Simulation summary

Nb2CeRb3O8 in P-3m1
functional: hybrid DFT (HSE06)
computed min. direct gap: 3.45 eV

YRb3Sb2O6 in P-3m1
functional: DFT (r2SCAN)
energy separation between the two highest valence bands: 0.64 eV

CuLu2BaO5 in Pnma
functional: r2SCAN+U
largest local spin moment inside an integration sphere: 0.65 Bohr magnetons
energy of the lowest competing magnetic order relative to the lowest altermagnetic order: -4.1 meV per magnetic atom

AgZn3C4O12 in C2
functional: DFT (r2SCAN)
mean Ag Bader volume: 15.8 Å3
mean Zn Bader volume: 8.8 Å3
mean C Bader volume: 2.9 Å3
mean O Bader volume: 12.5 Å3

Pt3Fr5N3 in P-62m
functional: r2SCAN+rVV10
electronic DOS at the Fermi energy: 0.31 per eV per atom

KCsSiO3 in P-1
functional: DFT (r2SCAN)
average Bader charge of Cs: 0.86 e
average Bader charge of K: 0.86 e
average Bader charge of Si: 3.26 e
average Bader charge of O: -1.66 e

Pd6Sr2Si in R-3m
functional: DFT (r2SCAN)
distance between the nearest palladium and silicon atoms: 2.39 angstrom
distance between the nearest strontium and palladium atoms: 3.01 angstrom

CH7F5N6O2S in P-1
functional: r2SCAN+rVV10 shifted to the HSE06 gap
long-wavelength refractive index: 1.60
optical dielectric constant: 2.56
optical constant n at 589 nm: 1.62
long-wavelength birefringence: 0.242
double refraction for 589 nm light: 0.264
Abbe number: 42

Pt2La2Sr in P4/mbm
functional: DFT (r2SCAN)
computed energy gap including spin-orbit interaction: 0.00 eV

C6H24F2N12O10P2 in P1
functional: hybrid DFT (HSE06)
computed min. direct gap: 6.34 eV
computed energy gap including spin-orbit interaction: 6.30 eV

CuBaCsF6 in C2/m
functional: DFT (r2SCAN)
separation of the two highest valence bands in the VBM spin channel: 0.00 eV

In2CuSc in I4/mmm
functional: DFT (r2SCAN)
unscreened intraband plasma energy: 4.66 eV
minimum Drude plasma frequency over polarization directions: 3.34 eV
lowest plasmon frequency: 12.36 eV
−ε′/ε″ (633 nm): 0.10
αs (opaque sample): 37 %
visible light transmittance of a 10 nm film: 18 %

Ba4SiP4 in P-43n
functional: r2SCAN+rVV10
effective mass of electrons: 2.10 m₀

green phase CuTm2BaO5
functional: DFT (r2SCAN)
E_f: -3.07 eV/atom

ordered BaGe2.5Si1.5O9 in P-6
functional: DFT (r2SCAN)
shear modulus G: 60.9 GPa
E: 157 GPa
ν: 0.29
density: 4.43 g/cm3
bulk modulus: 124 GPa
universal anisotropy index A^U: 0.06

Mn in Cmcm
functional: r2SCAN with spin–orbit coupling
magneto-crystalline anisotropy energy density K_MCA: 0.97 MJ/m³
magnetocrystalline anisotropy (MCA): 0.089 meV per magnetic atom

Sn4GaCa2 in I4/mmm
functional: DFT (r2SCAN)
Vzz(Ca): 1.53 ×10²¹ V/m²
EFG asymmetry parameter η at the Ca site: 0.60
magnitude of the Ca quadrupole coupling constant: 1.51 MHz
position of the highest-frequency peak in the calcium NQR spectrum: 0.312 MHz
Vzz(Ga): 4.90 ×10²¹ V/m²
EFG asymmetry parameter η at the Ga site: 0.00

Ag3CuSb3Se8 in R-3m
functional: DFT (r2SCAN)
4d orbital population per Ag atom (occupied states): 9.8
barycentre of the filled part of the Ag 4d band referenced to the Fermi energy: -4.12 eV
3d orbital population per Cu atom (occupied states): 9.5
barycentre of the filled part of the Cu 3d band referenced to the Fermi energy: -2.78 eV
5s orbital population per Sb atom (occupied states): 1.9
barycentre of the filled part of the Sb 5s band referenced to the Fermi energy: -8.96 eV

PdK4As2S8 in P-1
functional: r2SCAN+rVV10
shear modulus G: 9.6 GPa
E: 24.6 GPa
ν: 0.28
density: 2.82 g/cm3
bulk modulus: 18.5 GPa
universal anisotropy index A^U: 1.3

K2CdBr2F2 in I4/mmm
functional: r2SCAN+rVV10
computed min. direct gap: 3.97 eV

C7H8N2O3S in P-1
functional: r2SCAN+rVV10
K0: 18 GPa

AgRu2Sc3 in P4/mmm
functional: DFT (r2SCAN)
unscreened intraband plasma energy: 4.58 eV
minimum Drude plasma frequency over polarization directions: 3.62 eV
lowest plasmon frequency: 11.46 eV
−ε′/ε″ (633 nm): 0.04
αs (opaque sample): 42 %
visible light transmittance of a 10 nm film: 34 %

BaAs2S4 in Cc
functional: r2SCAN+rVV10
atomic volume: 26.9 Å^3/atom

MgLa4 in I4/m
functional: DFT (r2SCAN)
ε1 at 633 nm: -18
imaginary part of the dielectric constant at a wavelength of 633 nm: 21

LiKGeCl4 in P2_1/m
functional: r2SCAN+rVV10
energy separation between the two highest valence bands: 0.26 eV

YSc2Pd4Al in R-3m
functional: DFT (r2SCAN)
reflectivity (450 nm): 39 %
reflectivity (550 nm): 47 %
reflectivity (633 nm): 57 %
reflectivity (650 nm): 59 %

InKS2 in R-3m
functional: DFT (r2SCAN)
3p orbital population per K atom (occupied states): 6.0
occupied K 3p band center relative to the valence band maximum: -13.02 eV
5s orbital population per In atom (occupied states): 0.9
occupied In 5s band center relative to the valence band maximum: -5.19 eV
5p orbital population per In atom (occupied states): 1.5
3p orbital population per S atom (occupied states): 4.9

Sr2CeNpN4 in P2/m
functional: DFT (r2SCAN)
5d orbital population per Ce atom (occupied states): 1.7
occupied Ce 5d band center relative to the valence band maximum: -2.83 eV
4f orbital population per Ce atom (occupied states): 0.9
occupied Ce 4f band center relative to the valence band maximum: -1.80 eV
6d orbital population per Np atom (occupied states): 1.7
occupied Np 6d band center relative to the valence band maximum: -2.90 eV

SnNa3K3Br8 in R-3m
functional: r2SCAN+rVV10 shifted to the HSE06 gap
long-wavelength refractive index: 1.79
optical dielectric constant: 3.19
optical constant n at 589 nm: 1.84
long-wavelength birefringence: 0.011
double refraction for 589 nm light: 0.012
Abbe number: 19

PtErSi in Pnma
functional: DFT (r2SCAN)
atomic volume: 18.1 Å^3/atom

Ni3CuO6 in Cmmm
functional: r2SCAN+U
E_f: -0.78 eV/atom

La3YNi4 in Pmm2
functional: DFT (r2SCAN)
average Bader charge of La: 1.12 e
average Bader charge of Y: 1.49 e
average Bader charge of Ni: -1.21 e